Computed values

[r²SCAN+rVV10] tetragonal Nb4O5 (niobium oxide) (space group P42/nmc, no. 137), point defect Sn_{Nb}, substitution level 1/16 (remark: doubtful: a missing or small moment may come from starting with too little spin, or none): near-Fermi-level density of states (DOS, window half-width ≈ 0.4 eV) = 0.283 states/eV per atom
[PET-OMAD-S (machine-learned potential)] orthorhombic MgInBr3 (magnesium indium bromide) (space group Pnma, no. 62), (010) slab, 3.9 Å thick: surface energy γ = 0.12 J m-2
[PBEsol] hexagonal Ti2V2AlN3 (titanium vanadium aluminum nitride) (space group P63/mmc, no. 194), point defect S_{N} (next to 6 Ti), doped with 5.56% sulfur: near-Fermi-level density of states (DOS, window half-width ≈ 0.4 eV) = 0.538 states/eV per atom
[rev-vdW-DF2] cubic PdCu4Sb (palladium copper antimonide) (space group F-43m, no. 216), neutral point defect Pd_{Sb}, cell size N_atoms = 24: near-Fermi-level density of states (DOS, window half-width ≈ 0.4 eV) = 0.406 states/eV per atom
[EAM (force field)] Ti3AgAl4 (space group P2/m): Hill-averaged shear modulus G_H = 21.62 GPa, isotropic Young's modulus in the Voigt–Reuss–Hill (VRH) scheme = 58.59 GPa, ν_VRH = 0.355
[MS0] rhombohedral GeSi3C (space group R-3m, no. 166), neutral point defect C_{Ge}, vs. pure elements, 40 atoms/cell (remark: doubtful: it includes the strain energy of another functional's geometry): ΔE_f = 4.70 eV
[r2SCAN] trigonal SiC (space group P3m1, no. 156): unit cell dimension a = 6.155 Å, c-axis length = 12.59 Å
[LDA] monoclinic Mg3YCu8 intermetallic (space group Cm, no. 8), point defect Ag_{Cu} (site 1 of 4), substitution level 1/24: near-Fermi-level density of states (DOS, window half-width ≈ 0.4 eV) = 0.452 states/eV per atom
[LDA] CsNiC2N2Br (space group I4/mmm), neutral C-on-N antisite, 28-atom cell (remark: doubtful: the moment doesn't fit the electron count, so bands are partly filled on this k-mesh): total magnetic moment per cell = 2.7 Bohr magnetons, largest on-site spin moment = 1.342 Bohr magnetons
[r2SCAN] trigonal Sr2AuIn6 intermetallic (space group P-3, no. 147): unit cell dimension a = 6.544 Å, c-axis length = 6.536 Å
[r2SCAN] LiLa2FeO6 (space group R-3), Si substituting for Fe, 1 in 4 (remark: not the ground state): unit cell dimension a = 5.432 Å, c-axis length = 13.06 Å, average nearest-neighbor distance at the 6-coordinate dopant site = 1.788 Å, change in average atomic volume = -0.740 %
[WC] tetragonal ordered Hf0.5Ti0.5N (space group I41/amd, no. 141), neutral point defect V_{Ti}, vs. pure elements, 32 atoms/cell (remark: doubtful: it includes the strain energy of another functional's geometry): ΔE_f = 2.86 eV
[HSE06+D3] monoclinic HfZr2TiS8 (hafnium zirconium titanium sulfide) (space group Pm, no. 6): average spacing between adjacent layers = 5.972 Å
[HSE06] trigonal Ag2Cu3In intermetallic (space group P3m1, no. 156): near-Fermi-level density of states (DOS, window half-width ≈ 0.4 eV) = 0.261 states/eV per atom
[PET-MAD-S 1.6 (machine-learned potential)] tetragonal In6GaBi intermetallic (space group P4/mmm, no. 123), point defect Pb_{In} (next to 4 Ga and 8 In), substitution level 1/24: substitutional energy = 0.13 eV
[PBEsol] monoclinic BeP2 (beryllium phosphide) (space group C2/c, no. 15), point defect Mg_{P} (site 2 of 5), substitution level 1/32 (remark: doubtful): substitutional energy = 2.50 eV
[PET-MAD-S 1.6 (machine-learned potential)] SnGeSe2 (space group Cm), neutral Se vacancy (site 3 of 8), 48-atom cell, from the pure elements (remark: doubtful: the cells may differ in a second way, such as a distortion that only some of them made, so their differences needn't come from the stated change): ΔE_f = 2.20 eV
[r²SCAN+SOC] trigonal Pt2Ag intermetallic (space group P-3m1, no. 164), (10-11) slab, 13.6 Å thick: WF = 5.11 eV
[PBEsol] rhombohedral Ti2PdN (titanium palladium nitride) (space group R-3m, no. 166): formation energy per atom = -1.27 eV per atom
[r2SCAN] Nb3MoCo4Si4 (space group Pm): near-Fermi-level density of states (DOS, window half-width ≈ 0.4 eV) = 0.525 states/eV per atom, NbCoSi–MoCoSi mixing energy (Pnma endmembers as reference) = -1.766 meV atom⁻¹
[AM05] tetragonal ZrPd9Sb2 (zirconium palladium antimonide) (space group P4/mmm, no. 123): near-Fermi-level density of states (DOS, window half-width ≈ 0.4 eV) = 0.473 states/eV per atom
[OFR2] hexagonal ScCu3Ga2 intermetallic (space group P63/mmc, no. 194), neutral point defect H_{i}, cell size N_atoms = 36: near-Fermi-level density of states (DOS, window half-width ≈ 0.4 eV) = 0.345 states/eV per atom
[HSE06] hexagonal NaGeP (space group P63mc, no. 186): unit cell dimension a = 3.633 Å, c-axis length = 11.38 Å, density = 3.233 g/cc, mean nearest-neighbour (NN) spacing = 2.597 Å, closest atom–atom distance = 2.397 Å
[LDA] trigonal SrRuIrO6 (strontium ruthenium iridium oxide) (space group P312, no. 149): largest on-site spin moment = 0.625 Bohr magnetons